Calculated properties

Task: estimate the r2SCAN+U result for the aluminum chromium tin oxide AlCrSnO6 (P4_2nm, no. 102).
Answer: d ln μ/d ln V of the magnetic moment μ 3.13 and bulk modulus −V(∂P/∂V) 222 GPa

Q: What does r2SCAN give for intermetallic Zr2Mn2Sn (Cmmm, no. 65)?
A: The d ln μ/d ln V of the magnetic moment μ is 0.98 and the bulk modulus −V(∂P/∂V) is 90.1 GPa.

Q: What does r2SCAN give for the calcium chromium nitride Ca2Cr2N3 (C2/m, no. 12)?
A: The d ln μ/d ln V of the magnetic moment μ is 1.23 and the bulk modulus −V(∂P/∂V) is 115 GPa.

Q: What does r2SCAN give for the yttrium nickel phosphide YNi5P2 (Immm, no. 71)?
A: The d ln μ/d ln V of the magnetic moment μ is 4.66 and the bulk modulus −V(∂P/∂V) is 175 GPa.

Task: estimate the r2SCAN+U result for the manganese gallium ruthenium oxide MnGaRuO6 (P4_2nm, no. 102).
Answer: d ln μ/d ln V of the magnetic moment μ 0.57 and bulk modulus −V(∂P/∂V) 230 GPa

Task: estimate the r2SCAN result for the scandium manganese nickel germanide ScMnNiGe2 (I-4m2, no. 119).
Answer: d ln μ/d ln V of the magnetic moment μ 0.60 and bulk modulus −V(∂P/∂V) 114 GPa

Q: What does r2SCAN give for intermetallic MnRuRh4 (P4/mmm, no. 123)?
A: The d ln μ/d ln V of the magnetic moment μ is 1.26 and the bulk modulus −V(∂P/∂V) is 241 GPa.

Task: estimate the r2SCAN result for VFe9Al2 (P4/mmm).
Answer: d ln μ/d ln V of the magnetic moment μ 0.83 and bulk modulus −V(∂P/∂V) 161 GPa

Task: estimate the r2SCAN result for VSnSb (Fmmm).
Answer: d ln μ/d ln V of the magnetic moment μ 2.25 and bulk modulus −V(∂P/∂V) 77.3 GPa

Q: What does r2SCAN give for intermetallic V10Co (C2/m, no. 12)?
A: The d ln μ/d ln V of the magnetic moment μ is 11.5 and the bulk modulus −V(∂P/∂V) is 180 GPa.

Q: What does r2SCAN give for intermetallic Ti6PdSn (Pm-3, no. 200)?
A: The d ln μ/d ln V of the magnetic moment μ is 7.44 and the bulk modulus −V(∂P/∂V) is 130 GPa.

Q: What does r2SCAN give for the calcium lanthanum cobalt silicide CaLaCo4Si2 (P-6m2, no. 187)?
A: The d ln μ/d ln V of the magnetic moment μ is 0.72 and the bulk modulus −V(∂P/∂V) is 85.8 GPa.

Q: What does r2SCAN give for intermetallic FeCo2Ga4 (I4/mmm, no. 139)?
A: The d ln μ/d ln V of the magnetic moment μ is 2.29 and the bulk modulus −V(∂P/∂V) is 132 GPa.

Task: estimate the r2SCAN result for MnNiCuGa (F-43m).
Answer: d ln μ/d ln V of the magnetic moment μ 0.48 and bulk modulus −V(∂P/∂V) 146 GPa

Q: What does r2SCAN give for Cu4OF5 (Pmn21)?
A: The d ln μ/d ln V of the magnetic moment μ is 0.07 and the bulk modulus −V(∂P/∂V) is 66.1 GPa.

Task: estimate the r2SCAN result for Pr5Ga3 (I4/mcm) (remark: 4f moments left out).
Answer: d ln μ/d ln V of the magnetic moment μ -5.61 and bulk modulus −V(∂P/∂V) 45.7 GPa

Q: What does r2SCAN give for SrRh2Cu4 (I4/mmm)?
A: The d ln μ/d ln V of the magnetic moment μ is 1.62 and the bulk modulus −V(∂P/∂V) is 128 GPa.

Task: estimate the r2SCAN result for intermetallic Sc2Mg7 (P-31m, no. 162).
Answer: d ln μ/d ln V of the magnetic moment μ 1.70 and bulk modulus −V(∂P/∂V) 42.1 GPa

Q: What does r2SCAN give for Mn2Co2NiRhAl2 (P-4m2)?
A: The d ln μ/d ln V of the magnetic moment μ is 0.52 and the bulk modulus −V(∂P/∂V) is 180 GPa.

Q: What does r2SCAN give for Sc6RhSe2 (P-62m)?
A: The d ln μ/d ln V of the magnetic moment μ is 1.64 and the bulk modulus −V(∂P/∂V) is 82.2 GPa.

Q: What does r2SCAN give for intermetallic ScHfIn2 (P4/mmm, no. 123)?
A: The d ln μ/d ln V of the magnetic moment μ is 0.83 and the bulk modulus −V(∂P/∂V) is 87.3 GPa.

Q: What does r2SCAN+U give for Ba3MnMo2O9 (C2)?
A: The d ln μ/d ln V of the magnetic moment μ is 0.31 and the bulk modulus −V(∂P/∂V) is 132 GPa.

Task: estimate the r2SCAN result for the lanthanum lead selenide La5Pb3Se (P6_3/mcm, no. 193).
Answer: d ln μ/d ln V of the magnetic moment μ 0.20 and bulk modulus −V(∂P/∂V) 52.0 GPa

Q: What does r2SCAN give for the iron nickel phosphide Fe3NiP8 (P2/m, no. 10)?
A: The d ln μ/d ln V of the magnetic moment μ is 2.37 and the bulk modulus −V(∂P/∂V) is 167 GPa.